First-principles data

PbP2O7 (P21) | r2SCAN shifted to the HSE06 gap | refractive index at long wavelengths: 1.73 | electronic permittivity: 2.98 | refractive index at 589 nm: 1.77 | birefringence at long wavelengths: 0.069 | birefringence at 589 nm: 0.087 | Abbe number: 24
rhombohedral K10PbHf3Mo12O48 (R-3, #148) | r2SCAN shifted to the HSE06 gap | refractive index at long wavelengths: 1.90 | electronic permittivity: 3.60 | refractive index at 589 nm: 1.94 | birefringence at long wavelengths: 0.032 | birefringence at 589 nm: 0.032 | Abbe number: 27
Ag8Sb5As3S16 (P1) | r2SCAN shifted to the HSE06 gap | refractive index at long wavelengths: 3.07 | electronic permittivity: 9.43 | refractive index at 589 nm: 3.62 | birefringence at long wavelengths: 0.255 | birefringence at 589 nm: 0.371 | onset of direct absorption at 1 per μm: 1.92 eV
tetragonal NaBiCr2O8 (I-4m2, #119) | r2SCAN shifted to the HSE06 gap | refractive index at long wavelengths: 2.23 | electronic permittivity: 4.95 | refractive index at 589 nm: 2.34 | birefringence at long wavelengths: 0.213 | birefringence at 589 nm: 0.253 | Abbe number: 14
triclinic C10H13NO (P1, #1) | r2SCAN+rVV10 shifted to the HSE06 gap | refractive index at long wavelengths: 1.69 | electronic permittivity: 2.86 | refractive index at 589 nm: 1.72 | birefringence at long wavelengths: 0.135 | birefringence at 589 nm: 0.154 | Abbe number: 31
orthorhombic Rb2AgBrF3 (Amm2, #38) | r2SCAN shifted to the HSE06 gap | refractive index at long wavelengths: 1.75 | electronic permittivity: 3.07 | birefringence at long wavelengths: 0.394 | birefringence at 589 nm: 1.516 | onset of direct absorption at 1 per μm: 1.93 eV | theoretical onset above band gap: 0.13 eV
monoclinic Ca5N2S2 (C2/m, #12) | r2SCAN shifted to the HSE06 gap | refractive index at long wavelengths: 2.23 | electronic permittivity: 4.95 | refractive index at 589 nm: 2.39 | birefringence at long wavelengths: 0.067 | birefringence at 589 nm: 0.081 | onset of direct absorption at 1 per μm: 2.70 eV
rhombohedral Ba4N2IBr (R-3m, #166) | r2SCAN+rVV10 shifted to the HSE06 gap | refractive index at long wavelengths: 2.26 | electronic permittivity: 5.09 | refractive index at 589 nm: 2.45 | birefringence at long wavelengths: 0.008 | birefringence at 589 nm: 0.022 | onset of direct absorption at 1 per μm: 2.44 eV
CoGaAlO4 (P41) | r2SCAN+U shifted to the HSE06 gap | refractive index at long wavelengths: 1.89 | electronic permittivity: 3.55 | refractive index at 589 nm: 1.92 | birefringence at long wavelengths: 0.005 | birefringence at 589 nm: 0.007 | Abbe number: 38
monoclinic Li3CuAl2O6 (C2/m, #12) | r2SCAN shifted to the HSE06 gap | refractive index at long wavelengths: 1.98 | electronic permittivity: 3.91 | refractive index at 589 nm: 2.09 | birefringence at long wavelengths: 0.165 | birefringence at 589 nm: 0.213 | Abbe number: 10
RbKCa2Sb2 (P4mm) | r2SCAN+rVV10 shifted to the HSE06 gap | refractive index at long wavelengths: 2.42 | electronic permittivity: 5.86 | refractive index at 589 nm: 2.80 | birefringence at long wavelengths: 0.020 | birefringence at 589 nm: 0.009 | onset of direct absorption at 1 per μm: 2.45 eV
orthorhombic KV2O4(SeO3) (Pnma, #62) | r2SCAN+U shifted to the HSE06 gap | refractive index at long wavelengths: 1.90 | electronic permittivity: 3.62 | refractive index at 589 nm: 1.96 | birefringence at long wavelengths: 0.062 | birefringence at 589 nm: 0.077 | Abbe number: 20
monoclinic Sn3(PO4)2 (C2/c, #15) | r2SCAN shifted to the HSE06 gap | refractive index at long wavelengths: 1.90 | electronic permittivity: 3.60 | refractive index at 589 nm: 1.95 | birefringence at long wavelengths: 0.039 | birefringence at 589 nm: 0.050 | Abbe number: 24
rhombohedral RbLi2AsI6 (R-3, #148) | r2SCAN+rVV10 shifted to the HSE06 gap | refractive index at long wavelengths: 2.22 | electronic permittivity: 4.93 | refractive index at 589 nm: 2.42 | birefringence at long wavelengths: 0.079 | birefringence at 589 nm: 0.126 | Abbe number: 7.1
cubic Ra2CrPuO6 (Fm-3m, #225) | r2SCAN+U shifted to the HSE06 gap | refractive index at long wavelengths: 2.20 | electronic permittivity: 4.84 | refractive index at 589 nm: 2.28 | onset of direct absorption at 1 per μm: 3.08 eV | theoretical onset above band gap: 0.62 eV | onset of direct absorption at 10 per μm: 3.67 eV
triclinic C11H15N3O7 (P-1, #2) | r2SCAN+rVV10 shifted to the HSE06 gap | refractive index at long wavelengths: 1.78 | electronic permittivity: 3.16 | refractive index at 589 nm: 1.87 | birefringence at long wavelengths: 0.463 | birefringence at 589 nm: 0.591 | Abbe number: 8.6
monoclinic C17H11NO (Pc, #7) | r2SCAN+rVV10 shifted to the HSE06 gap | refractive index at long wavelengths: 2.07 | electronic permittivity: 4.27 | refractive index at 589 nm: 2.45 | birefringence at long wavelengths: 0.874 | birefringence at 589 nm: 1.623 | onset of direct absorption at 1 per μm: 2.40 eV
MgAl2Te4 (I-42m) | r2SCAN+rVV10 shifted to the HSE06 gap | refractive index at long wavelengths: 2.57 | electronic permittivity: 6.59 | refractive index at 589 nm: 2.79 | birefringence at long wavelengths: 0.015 | birefringence at 589 nm: 0.028 | onset of direct absorption at 1 per μm: 2.43 eV
orthorhombic RbK2NaCl4 (Cmcm, #63) | r2SCAN+rVV10 shifted to the HSE06 gap | refractive index at long wavelengths: 1.53 | electronic permittivity: 2.35 | refractive index at 589 nm: 1.55 | birefringence at long wavelengths: 0.007 | birefringence at 589 nm: 0.007 | Abbe number: 49
cubic Cs2KIrF6 (Fm-3m, #225) | r2SCAN shifted to the HSE06 gap + SOC | refractive index at long wavelengths: 1.56 | electronic permittivity: 2.43 | refractive index at 589 nm: 1.57 | Abbe number: 78 | onset of direct absorption at 1 per μm: 7.36 eV | theoretical onset above band gap: 2.98 eV
monoclinic Ta4OTe9I4 (C2/c, #15) | r2SCAN+rVV10 shifted to the HSE06 gap | refractive index at long wavelengths: 3.14 | electronic permittivity: 9.83 | refractive index at 589 nm: 3.94 | birefringence at long wavelengths: 0.402 | birefringence at 589 nm: 0.828 | onset of direct absorption at 1 per μm: 1.41 eV
LiPaICl4 (C2/m) | r2SCAN+rVV10 shifted to the HSE06 gap | refractive index at long wavelengths: 1.83 | electronic permittivity: 3.36 | refractive index at 589 nm: 1.87 | birefringence at long wavelengths: 0.121 | birefringence at 589 nm: 0.135 | Abbe number: 26
monoclinic Ba4LaIr3O12 (C2/m, #12) | r2SCAN shifted to the HSE06 gap | refractive index at long wavelengths: 2.88 | electronic permittivity: 8.30 | refractive index at 589 nm: 2.36 | birefringence at long wavelengths: 0.710 | birefringence at 589 nm: 2.335 | onset of direct absorption at 1 per μm: 1.35 eV
MgGaAlTe2Se2 (P1) | r2SCAN+rVV10 shifted to the HSE06 gap | refractive index at long wavelengths: 2.54 | electronic permittivity: 6.46 | refractive index at 589 nm: 2.76 | birefringence at long wavelengths: 0.060 | birefringence at 589 nm: 0.105 | onset of direct absorption at 1 per μm: 2.78 eV
rhombohedral Ba2CaSi2O6 (R-3m, #166) | r2SCAN shifted to the HSE06 gap | refractive index at long wavelengths: 1.78 | electronic permittivity: 3.18 | refractive index at 589 nm: 1.81 | birefringence at long wavelengths: 0.001 | birefringence at 589 nm: 0.001 | Abbe number: 40
monoclinic Na4Ru(NO2)6·H2O (C2/c, #15) | r2SCAN shifted to the HSE06 gap | refractive index at long wavelengths: 1.79 | electronic permittivity: 3.19 | refractive index at 589 nm: 1.85 | birefringence at long wavelengths: 0.078 | birefringence at 589 nm: 0.085 | Abbe number: 15
orthorhombic CsBePO4 (Pnma, #62) | r2SCAN shifted to the HSE06 gap | refractive index at long wavelengths: 1.61 | electronic permittivity: 2.60 | refractive index at 589 nm: 1.62 | birefringence at long wavelengths: 0.009 | birefringence at 589 nm: 0.009 | Abbe number: 82
hexagonal RbU(SO4)2 (P63/mmc, #194) | r2SCAN+U shifted to the HSE06 gap | refractive index at long wavelengths: 1.70 | electronic permittivity: 2.88 | refractive index at 589 nm: 1.72 | birefringence at long wavelengths: 0.012 | birefringence at 589 nm: 0.014 | Abbe number: 42
SrGa2SnO6 (R-3) | r2SCAN shifted to the HSE06 gap | refractive index at long wavelengths: 1.78 | electronic permittivity: 3.15 | refractive index at 589 nm: 1.80 | birefringence at long wavelengths: 0.050 | birefringence at 589 nm: 0.053 | Abbe number: 45
monoclinic CsPbYO3 (P21/m, #11) | r2SCAN+rVV10 shifted to the HSE06 gap | refractive index at long wavelengths: 2.04 | electronic permittivity: 4.15 | refractive index at 589 nm: 2.10 | birefringence at long wavelengths: 0.109 | birefringence at 589 nm: 0.119 | Abbe number: 23
tetragonal K2PtCl6 (I4/m, #87) | r2SCAN+rVV10 shifted to the HSE06 gap | refractive index at long wavelengths: 1.93 | electronic permittivity: 3.71 | refractive index at 589 nm: 2.00 | birefringence at long wavelengths: 0.002 | birefringence at 589 nm: 0.003 | Abbe number: 17; vs observed: K2PtCl6 (Fm-3m): refractive index = 1.827 (at 589 nm)
triclinic Mo2(PO4)3 (P-1, #2) | r2SCAN+U shifted to the HSE06 gap | refractive index at long wavelengths: 1.96 | electronic permittivity: 3.84 | refractive index at 589 nm: 2.04 | birefringence at long wavelengths: 0.118 | birefringence at 589 nm: 0.157 | onset of direct absorption at 1 per μm: 1.69 eV